DFT results

Within r2SCAN+rVV10, the SiCl₄ adsorption complex on clean Cu(110) (0.93 intact molecules per nm²) (remark: at best metastable, as a reacted form is lower in r2SCAN+rVV10) is found to have a minimum Cl-Cu distance between adsorbate Cl and surface Cu of 2.62 Å and a largest Si-Cl bond length change upon adsorption of 0.019 Å.